DFT results

* LaY3AgAu (I4/mmm, tetragonal): LDA (remark: doubtful: it includes the strain energy of another functional's geometry) mixing enthalpy with respect to P4/mmm LaY3Ag2 and P4/mmm LaY3Au2 -3.265 meV/atom